DFT results

At the LAK on r2SCAN geometries level, a Ga atom (neighbours O at 1.81, 1.85 and 1.88 Å; nearest metal Ga at 2.55 Å; 1.89 Å from the defect) with the most spin in its sphere at an O vacancy (charge +1; the missing O was bonded to 3 Ga; nearest metals Ga at 1.9 Å, Ga at 1.9 Å, Ga at 2.2 Å, Ga at 2.9 Å and Zn at 3.4 Å) in amorphous InGaZnO4 (cooled at 3 K/ps) (remark: a learned potential made the glass; this form is never the stable one in HSE06) shows a net s spin on the atom (in its PAW sphere) of 0.077 electrons, a net p spin on the atom (in its PAW sphere) of 0.123 electrons and a net d spin on the atom (in its PAW sphere) of 0.013 electrons.
At the r²SCAN level, a Ga atom (neighbours O at 1.80, 1.83 and 1.89 Å; nearest metal Ga at 2.67 Å; 1.67 Å from the defect) with the most spin in its sphere at an O vacancy (charge +1; the missing O was bonded to 2 Ga and 1 Zn; nearest metals Ga at 1.4 Å, Ga at 1.7 Å, Zn at 2.6 Å, Zn at 3.1 Å and Zn at 3.2 Å) in amorphous ternary oxide containing gallium and zinc in a mole ratio of 1 to 5 (remark: a learned potential made the glass; the structure isn't a minimum in HSE06; this form is never the stable one in HSE06) shows a net s spin on the atom (in its PAW sphere) of 0.042 electrons, a net p spin on the atom (in its PAW sphere) of 0.089 electrons and a net d spin on the atom (in its PAW sphere) of 0.014 electrons.